crystal  case  method  quadrupole coupling eQVzz/h of ²⁷Al [MHz]  net spin on the atom (in its Voronoi cell) [electrons]
β-silicon nitride  Al–B defect pair (Al_Si–B_Si), charge -1, spin 1/2, about Cs symmetry, nucleus: Al with 4 N at 1.82 to 1.90 Å, part of the defect, 1.9 Å from the atom with the most spin  r2SCAN on HSE06 geometries  -5.01  -0.002